Calculated properties

AgZn2InTe4 (I-42m) | r2SCAN+rVV10 | lowest antisite pair formation energy: 0.17 eV